crystal; case; theory; shortest Ru-H distance [Å]; shortest Ru-Cl distance [Å]
gaseous RuH2Cl2⁺; quartet, rearranged, cation of: dichlorodihydridoruthenium; ωB97X-D3(BJ); 1.546; 2.121